First-principles data

A (001)-oriented surface of Li3Nb2WO6 (space group P-1) was studied in r²SCAN, where its electron work function equals 5.23 eV.

ScB3O6 (space group P6_3/m) was studied in HSE06, where its computed minimum vertical gap between the valence and conduction bands equals 5.84 eV.